Calculations on Ba3Sr [Fm-3m] with PET-OMAD-S (machine-learned potential) yield a bulk modulus K of 9 GPa.
With r²SCAN, we obtain for MgCdIn4O8 [F-43m, #216] a bulk modulus K of 147 GPa.